{"formula": "Pt₃SrO₄", "sg": "Pm3̄n, cubic", "xc": "r2SCAN meta-GGA", "formation enthalpy [eV atom⁻¹]": -1.2}
{"formula": "Y2Ir3Ge5", "sg": "Cmc21", "xc": "r2SCAN meta-GGA", "formation enthalpy [eV atom⁻¹]": -0.7}
{"formula": "LaK₂IO₆", "sg": "Fm3̄m, cubic", "xc": "r2SCAN meta-GGA", "formation enthalpy [eV atom⁻¹]": -1.9}
{"formula": "Hg₄Na₂K", "sg": "I4/mmm, tetragonal", "xc": "r2SCAN meta-GGA", "formation enthalpy [eV atom⁻¹]": -0.3}